{"compound": "Au2CuAlTe4", "space_group": "I-42m, No. 121", "system": "copper-site silver, 1/4 substitution", "method": "PBEsol", "energy of substitution [eV]": 0.20}
{"compound": "FeCoAu4", "space_group": "Pm, No. 6", "method": "HSE06", "average DOS within approximately ±0.4 eV of the Fermi level [states/eV per atom]": 0.306, "DOS spin polarization near E_F [%]": -27.59, "largest local magnetic moment (spin contribution) [μ_B]": 3.469}
{"compound": "Fe7Co2", "space_group": "P-3m1, No. 164", "method": "PET-OMat-S (machine-learned potential)", "cell volume per atom [Å^3/atom]": 11.5}
{"compound": "Sc2Bi2Sb2Te9", "space_group": "Cm", "method": "vdW-DF-cx", "remark": "doubtful: differences from other cells or methods may come from unequal k-meshes, smearings or other settings", "hole conductivity effective mass (directional harmonic mean) [m₀]": 0.259}
{"compound": "Rb2LiAlH6", "space_group": "P-3m1, No. 164", "system": "neutral fluorine in an interstitial position, 60-atom supercell, referenced to the pure elements", "method": "LDA", "remark": "doubtful: it includes the strain energy of another functional's geometry", "formation enthalpy [eV]": -3.50}
{"compound": "YZn2Sn2", "space_group": "Cmcm", "method": "PET-OMat-S (machine-learned potential)", "incompressibility [GPa]": 64}
{"compound": "Ta3W13", "space_group": "Amm2", "system": "Hf substituting for Ta (next to 2 Ta and 6 W), 1 in 6", "method": "HISS", "average DOS within approximately ±0.4 eV of the Fermi level [states/eV per atom]": 0.284}
{"compound": "Ta2Pd4Au3", "space_group": "C2/m", "system": "(100) surface, 8.4 Å film", "method": "HSEsol", "average DOS within approximately ±0.2 eV of the Fermi level [states/eV per atom]": 0.282}
{"compound": "Mg4Ga2N", "space_group": "I41/amd", "system": "neutral N interstitial, 28-atom cell", "method": "LDA", "average DOS within approximately ±0.4 eV of the Fermi level [states/eV per atom]": 0.196}
{"compound": "ScIn3GaN5", "space_group": "R3m, No. 160", "system": "neutral nitrogen vacancy defect (next to 1 Ga and 3 In), supercell of 30 atoms", "method": "HSE06", "remark": "doubtful", "M_tot per cell [μ_B]": 0.500, "largest local magnetic moment (spin contribution) [μ_B]": 0.047}
{"compound": "Ti2RhPtCu2Al2", "space_group": "P-4m2, No. 115", "method": "r2SCAN-L", "average DOS within approximately ±0.4 eV of the Fermi level [states/eV per atom]": 0.554}
{"compound": "BaO6Br2", "space_group": "C2/c", "system": "(110) surface, 12.3 Å film", "method": "HSE06", "electron affinity [eV]": 1.74}